Calculated properties

Mg(101̄0) deposited on Ag₂GeO₃(010) by r2SCAN+rVV10 (remark: this method failed a lab check: work of separation) -> interface separation energy 3.33 J/m²
MgTiO₃(101̄4) deposited on cubic GeTe(110) by r2SCAN+rVV10 -> interface separation energy 0.517 J/m², minimum atom–atom distance between film and substrate 1.93 Å, dipole potential step across the interface -0.192 eV
PrMg₂(100) deposited on AlNbO₄(001) by r2SCAN+rVV10 (remark: this method failed a lab check: work of separation) -> interface separation energy 1.10 J/m²
Cu₂ZnGeS₄(001) deposited on SrTiO₃(100) by r2SCAN+rVV10 -> interface separation energy 0.962 J/m², minimum atom–atom distance between film and substrate 1.92 Å, dipole potential step across the interface -0.194 eV
P42/n Nb3Si(110) on Fm-3m Rh(111) by r2SCAN+rVV10 -> interface separation energy 5.91 J/m², minimum atom–atom distance between film and substrate 2.43 Å, contact potential difference Φ(Nb₃Si) − Φ(Rh) -0.714 eV
I4/mmm In(110) on P63/mcm Ta5N6(10-10), fit 3 by r2SCAN+rVV10 -> interface separation energy 2.34 J/m², minimum atom–atom distance between film and substrate 2.58 Å, contact potential difference Φ(In) − Φ(Ta₅N₆) 0.108 eV
BeAl₂O₄(100) deposited on MoSe₂(0001), lattice match 2 by r2SCAN+rVV10 -> interface separation energy 0.536 J/m², minimum atom–atom distance between film and substrate 2.62 Å, dipole potential step across the interface 1.06 eV
Pd₃Te₂(010) deposited on Sr₃Ti₂O₇(001) by r2SCAN+rVV10 (remark: this method failed a lab check: work of separation) -> interface separation energy 1.09 J/m²
W₂C(010) deposited on Sr₂Si(100) by r2SCAN+rVV10 (remark: this method failed a lab check: work of separation) -> interface separation energy 2.35 J/m²
orthorhombic perovskite BaTiO₃(100) deposited on Ag₂ZnSnS₄(001) by r2SCAN+rVV10 -> interface separation energy 0.817 J/m², minimum atom–atom distance between film and substrate 2.49 Å
Fm-3m BaF2(111) on Fm-3m BaO(100) by r2SCAN+rVV10 -> interface separation energy 0.540 J/m², minimum atom–atom distance between film and substrate 2.68 Å, dipole potential step across the interface 0.415 eV
ScVO₄(100) deposited on In₅Cl₉(101̄1) by r2SCAN+rVV10 -> interface separation energy 0.296 J/m², minimum atom–atom distance between film and substrate 2.14 Å, dipole potential step across the interface -0.589 eV
HfSe₃(001) deposited on cubic ZnS(100), lattice match 2 by r2SCAN+rVV10 -> interface separation energy 0.324 J/m², minimum atom–atom distance between film and substrate 2.92 Å, dipole potential step across the interface -0.637 eV
P63/mmc Be(10-10) on P63/mmc Mg3BN3(10-10) by r2SCAN+rVV10 (remark: this method failed a lab check: work of separation) -> interface separation energy 1.36 J/m²
Sc₂Se₃(001) deposited on Cu₂S(100) by r2SCAN+rVV10 -> interface separation energy 0.681 J/m², minimum atom–atom distance between film and substrate 2.41 Å, dipole potential step across the interface -0.562 eV
hexagonal Co(0001) deposited on WN(0001) by r2SCAN+rVV10 -> interface separation energy 5.77 J/m², minimum atom–atom distance between film and substrate 2.41 Å, contact potential difference Φ(Co) − Φ(WN) -0.201 eV